First-principles data

Q: What does r2SCAN give for the (100) surface of PbGe(PO4)2 (C2/c) (ending in half a plane of Pb over O, from the bulk band edges)?
A: The conduction band minimum below the vacuum level is 1.34 eV.

Task: estimate the r2SCAN result for the (011) surface of La3Ni3Si7 (Amm2) (ending in La over Si, Ni, Si, La, Si and Ni).
Answer: E_vac − EF 2.88 eV

Task: estimate the r2SCAN result for a (130) slab of orthorhombic Ba₄In₆O₁₃ (barium indium oxide) (Iba2) (outermost layer O, subsurface InO, O and Ba).
Answer: surface energy 1.24 J/m²

Task: estimate the r2SCAN result for a (20-1) slab of monoclinic NiP₂ (C2/c) (outermost layer P, subsurface Ni, from the bulk band edges).
Answer: ionisation energy 5.32 eV

Task: estimate the HSE06 result for nitrogen on the gallium site in tetragonal ordered In₀.₅Ga₀.₅N (I-42d).
Answer: transition level ε(2+/+) measured from the VBM 1.20 eV and transition level ε(2+/+) measured down from the CBM 0.30 eV

Task: estimate the r2SCAN result for a (100) slab of tetragonal Y₃Au₂Al intermetallic (P4/mmm) (outermost layer 3 Y, subsurface Au₂Al).
Answer: E_vac − EF 3.34 eV

Task: estimate the r²SCAN+rVV10 result for the (01-1) surface of C7H7LaN2O8 (P-1) (ending in O over H (out of HN), CH, O (out of HO), half a plane of C, CO, H (out of HO), N (out of HN), N and C).
Answer: shift of the outer O atoms toward the vacuum, relative to the slab midplane 0.04 Å

Q: What does r²SCAN+rVV10 with HSE06 band edges give for a vacancy on the oxygen sublattice in tetragonal TiSnO₃ (titanium tin oxide) (I4/m) (8h site at (0.05, 0.76, 0)) (remark: further charges may be stable; By its imaginary polar vibration the perfect crystal would distort at 0 K, and these numbers are for the undistorted form)?
A: The transition level ε(2+/+) measured from the VBM is 1.60 eV, the transition level ε(2+/+) measured down from the CBM is 0.56 eV, the transition level ε(+/0) measured from the VBM is 1.81 eV and the transition level ε(+/0) measured down from the CBM is 0.34 eV.

Q: What does HSE06 give for the (10-1) surface of Ni5O6 (C2/m) (ending in Ni5O6 over Ni5O6, from the bulk band edges)?
A: The ionisation energy is 6.04 eV.

Task: estimate the r²SCAN+rVV10 result for Ni2MnSe3 (P21/m).
Answer: calculated bandgap in the monolayer limit 0.00 eV

Q: What does r2SCAN give for a (011) slab of orthorhombic Ho₂AlSi₂ (holmium aluminum silicide) (Immm) (outermost layer a half layer of Al, subsurface HoSi)?
A: The surface energy is 1.31 J/m².

Task: estimate the r²SCAN+rVV10 result for monoclinic InSe₂ (indium selenide) (C2/m).
Answer: mean atomic volume 26.1 Å³ per atom

Q: What does r²SCAN+rVV10 with HSE06 band edges give for interstitial H in Hf2TiS6 (C2/m) (remark: further charges may be stable)?
A: The no-phonon line energy for hole trapping by the defect in charge state 0 is 1.16 eV.

Q: What does r²SCAN+U give for the (O_Ti + Ti_O) defect complex in monoclinic OTi (charge: 0) (remark: ends as another defect, in which an exchanged atom lies far from the site that it was given)?
A: The antisite pair formation energy (nearby sites) is 2.06 eV.

Q: What does HSE06 give for Al on Si's site next to B on Si's site in 4H-SiC (P63mc) (remark: shallow levels aren't counted)?
A: The max. stable charge state is 0 e and the most negative stable charge state is -2 e.

Task: estimate the r²SCAN+rVV10 result for a (011) slab of triclinic C₉H₉ClCuN₅ (P-1) (outermost layer H, subsurface H and CH, from the bulk band edges).
Answer: conduction band minimum below the vacuum level 3.10 eV

Task: estimate the r2SCAN result for a neutral vacancy on the oxygen sublattice in orthorhombic NbVO₅ (niobium vanadium oxide) (Pnma) (lattice site 4a (0 0 0), μ_O at the O-rich limit).
Answer: unrelaxed E_form 6.01 eV

Q: What does HSE06 give for a (11-20) slab of rhombohedral ordered MgTe₀.₂₅Se₀.₇₅ (R3m) (outermost layer Mg₄TeSe₃, subsurface Mg₄TeSe₃, from the bulk band edges)?
A: The ionisation energy is 5.85 eV.

Task: estimate the r²SCAN with HSE06 band edges result for a vacancy on the oxygen sublattice in triclinic CaBi₆V₄O₂₀ (calcium bismuth vanadium oxide) (P-1) (2i site at (0.06, 0.81, 0.42)) (remark: further charges may be stable).
Answer: no-phonon line energy for hole trapping by the defect in charge state +1 3.08 eV, dFC (hole capture, initial charge state +1) 0.72 eV, mean energy of the phonons coupled to hole capture by a centre of charge +1 75 meV, lower-bound Huang-Rhys factor for capture of a hole by the defect with charge +1 9.6, ΔEb (classical, nonradiative hole capture, q = +1) 1.92 eV and peak emission energy Eem for hole capture at charge +1 (if radiative) 2.36 eV

Task: estimate the r²SCAN with HSE06 band edges result for interstitial H in Nb9O21(PO4) (I-4) (remark: further charges may be stable; By its imaginary polar vibration the perfect crystal would distort at 0 K, and these numbers are for the undistorted form).
Answer: no. of unpaired electrons for defect charge +1 0.00 and no. of unpaired electrons for defect charge 0 1

Task: estimate the r2SCAN result for a (110) slab of monoclinic Ni₁₉Ge₁₂ (nickel germanide) (C2) (outermost layer NiGe₂, subsurface Ni₆Ge₂ and, on the other side, outermost layer Ni₆Ge₂, subsurface 2 Ge).
Answer: mean specific surface energy 1.50 J/m² and mean surface stress (fxx + fyy)/2 (tension positive) 2.7 N/m

Q: What does r2SCAN give for a disordered solid solution of Al₀.₇₅Y₀.₂₅B₂ (P6/mmm)?
A: The ΔE_mix is 56.1 meV atom⁻¹, the symmetric Margules parameter W is 0.897 eV per shared site, the crystal density is 3.72 g/cm3 and the volume expansion relative to Vegard's rule is 2.6 %.

Task: estimate the r²SCAN+rVV10 result for a (001) slab of monoclinic BiSb₇Te₁₂ (C2/m) (outermost layer 8 Te, subsurface BiSb₇, from the bulk band edges).
Answer: conduction band minimum below the vacuum level 4.37 eV

Task: estimate the r²SCAN with HSE06 band edges result for phosphorus substituting for silicon in argyrodite Cu₈Se₆Si (Pmn2₁) (in the growth limit that most favours this defect) (remark: By its imaginary polar vibration the perfect crystal would distort at 0 K, and these numbers are for the undistorted form).
Answer: energy of formation for net charge +1 with the electron chemical potential at the VBM 0.29 eV, energy of formation for net charge 0 with the electron chemical potential at the VBM 1.57 eV and energy of formation for net charge -1 with the electron chemical potential at the VBM 2.22 eV